First-principles data

compound & space group & method & volume [Å³ per atom] \\
\hline
LaY3Ag2 & P4/mmm & DFT-HSE06 & 28.3 \\